Compound, Functional, Remark, Activation energy including any defect formation [eV]
Be diffusion in bulk Rh, RPBE, the same calculation in r2SCAN missed its lab check, 2.78